First-principles data

Within transition-state theory on optB88-vdW//r2SCAN+rVV10, the reaction AlEt3 → AlEt2* + Et* (AlEt3 = triethylaluminium) on clean (111) facet of Cu (lateral cell area 0.88 nm², under 10 Pa of gas) (remark: r2SCAN+rVV10 missed its lab check on sticking probabilities; crowded by its periodic images; the product can fall back, so it assumes a further step that takes 1 s) is found to have a common logarithm of the net per-site reaction rate in s⁻¹ at 150 °C, competition from other reactions ignored of -1.3, a common logarithm of the net per-site reaction rate in s⁻¹ at 250 °C, competition from other reactions ignored of -3.6, a common logarithm of the net per-site reaction rate in s⁻¹ at 350 °C, competition from other reactions ignored of -5.1 and a common logarithm of the net per-site reaction rate in s⁻¹ at 450 °C, competition from other reactions ignored of -6.2.